Formula, System, Method, Remark, Result
adsorbed cyclo-CH₂CH₂CH₂CHCH on the (101̄1) surface of ruthenium, -, optB88-vdW//rev-vdW-DF2, the same calculation in rev-vdW-DF2 missed its lab check, adsorption energy E_ads (negative = bound) -1.68 eV; energy of formation from CH₄(g) and H₂(g) 3.12 eV
near-interfacial V_Si center in a Si₃N₄-on-Si(001) stack, "site with 4 bonded Si neighbours, 3.8 Å into Si from interface 2", TASK, one site in one model; one charge is only metastable; a nearby site is lower; a lower state of another sort isn't counted; includes a wider rearrangement of the stack; not converged with the cell's size; the same calculation in HSE06 missed its lab check, thermodynamic transition level ε(+2/+1) relative to the Si valence band maximum -0.52 eV
Mg in place of Al paired with O in place of N at the 180° domain wall on (11-20) in wurtzite AlN, "the armchair inversion boundary, charge 0, defect at (0.333, 0.667, 0) and (0.333, 0.667, -0.5) of the non-polar parent's cell, one defect per 107 Å² of wall, wall moving held flat", HSE06 on r2SCAN+rVV10 geometries, not checked against measurements, "energy barrier for the domain wall to step through the defect in the easier direction 1.618 eV; activation energy for the domain wall to step through the defect (harder direction) 1.895 eV; highest overall energy barrier for domain-wall motion past the defect in the easier direction 2.107 eV; overall barrier to wall passage through the defect, higher-barrier direction 2.611 eV; domain-wall motion barrier without the defect, for the same wall area 2.017 eV"
gas-phase reaction SiF2(CH3)2 → SiF(CH2)(CH3) + HF, -, RPBE//PBE0-D3(BJ), not checked against measurements, enthalpy change for the reaction at 298 K 353.0 kJ/mol
gas-phase reaction e + RhI₃ → RhI₂ + I⁺ + 2e, -, CCSD(T)//ωB97X-D3(BJ), "not checked against measurements; some of this molecule's thresholds have a large triples correction; includes a large, rough spin-orbit shift; a ground state's spin is unsure", thermochemical threshold at 0 K 12.00 eV
amorphous In-Ga-Zn oxide (In:Ga:Zn = 1:1:2), "In atom (neighbours O at 2.13, 2.13, 2.16, 2.17 and 2.21 Å; nearest metal Zn at 2.95 Å; 6.56 Å from the defect) at an O vacancy holding one H (charge 0; as H on metal; the missing O was bonded to 1 In and 2 Zn; nearest metals Zn at 1.8 Å, Zn at 2.2 Å, Zn at 2.8 Å, In at 3.0 Å and Zn at 3.3 Å)", LAK on r2SCAN geometries, a learned potential made the glass; it may ionize in a larger cell; this form is never the stable one in HSE06, s-orbital spin population in the atom's PAW sphere 0.004 electrons; p-orbital spin population in the atom's PAW sphere 0.000 electrons; on-site d spin population (PAW sphere) 0.000 electrons
dissociation of Ta(NH₃)I* into Ta(NH₃)* and I* on N-terminated ε-TaN(101̄1), -, harmonic transition-state theory on rev-vdW-DF2, this method missed its lab check on barriers, "lg(k_fwd/s⁻¹) at 200 °C 9.9; lg(k_fwd/s⁻¹) at 300 °C 10.3; lg(k_fwd/s⁻¹) at 400 °C 10.6; 300 °C reverse rate constant per site at unit coverages, log10(k/s⁻¹) 10.1"
bare Mo(110), "H2 adsorbed on a full inhibitor layer of acetic acid (bound by AcOH → C2H3O* + O* + ½ H2; 3.9 per nm²), 1.54 nm² cell", transition-state theory on rev-vdW-DF2//r2SCAN+rVV10, r2SCAN+rVV10 missed its lab check on layers' densities and losses, log10(k_des/s⁻¹) for molecular desorption at 150 °C 12.6; log10(k_des/s⁻¹) for molecular desorption at 250 °C 12.6; log10(k_des/s⁻¹) for molecular desorption at 350 °C 12.5; log10(k_des/s⁻¹) for molecular desorption at 450 °C 12.5
an isolated pair of neutral Mn and Te atoms, "lowest electronic state found, head-on collision, by centre-of-mass energy", scalar-relativistic Hartree-Fock, not checked against measurements, distance of closest approach at 1 eV 2.104 Å; distance of closest approach at 3 eV 1.965 Å; distance of closest approach at 10 eV 1.718 Å; distance of closest approach at 30 eV 1.444 Å; distance of closest approach at 100 eV 1.139 Å; distance of closest approach at 300 eV 0.872 Å
amorphous indium-gallium oxide (1:5 In:Ga), "O atom (bonded to 1 In and 2 Ga; 2.71 Å from the defect) at an O vacancy holding two H (charge 0; as two H on metals; the missing O was bonded to 1 In and 3 Ga; nearest metals Ga at 2.1 Å, Ga at 2.1 Å, In at 2.3 Å, Ga at 2.8 Å and In at 3.5 Å)", DFT-r2SCAN, such values missed their lab check; a learned potential made the glass, C_Q(¹⁷O) 6.11 MHz; quadrupolar asymmetry parameter η_Q 0.10
hexagonal wurtzite AlN, monodomain (0001) layer at a biaxial strain of -2%, r2SCAN+rVV10, -, clamped-ion piezoelectric coefficient e33 -0.53 C m⁻²; internal-relaxation part of the piezoelectric stress coefficient e33 1.71 C m⁻²; clamped-ion C33 518 GPa
"fluorinated monoclinic ZrO2(-111), with 18.0 F per nm²", "reaction Zr* + 4 F* + CO(g) → Zr vacancy + ZrF4(CO)(g) at a top Zr atom (originally bonded to already come out onto the surface, 6.4 Å from its site, and has 6 F), in a rebuilt form of the surface, 1.33 nm² cell", r2SCAN+rVV10, "not checked against measurements; the surface has many rebuilt forms, and lower ones may exist; the surface is metastable, as it has a lower form", overall energy of reaction per atom etched 2.19 eV